First-principles data

GGA-PBEsol gives the neutral Si vacancy in O3 Si1 Zn1 (#155) (40-atom supercell) (remark: doubtful: the moment doesn't fit the electron count, so bands are partly filled on this k-mesh) a total magnetic moment per cell of 1.847 μ_B and a largest local spin magnetic moment μ_spin of 0.218 μ_B. GGA-PBEsol gives a (110)-cut slab of Al2 Co1 Ni1 (thickness ~10 Å, Cu replacing the outermost Al atoms) an electronic density of states near the Fermi level (within about 0.2 eV) of 0.757 states/eV per atom, a DOS spin polarization near EF of -24.54 % and a largest local spin magnetic moment μ_spin of 1.197 μ_B. GGA-PBEsol predicts that the (10-10) Mo1 N2 Ta1 surface (#164) (9.9-Å-thick slab) has an E_vac − EF of 4.33 eV. HSE06@PBE predicts that a freestanding sheet of Al1 Ga2 In1 S6 (#8) (thickness of 2 layers) (remark: doubtful: the k-points may have missed a band edge, or a crossing of bands) has a calculated electronic band gap of 1.88 eV.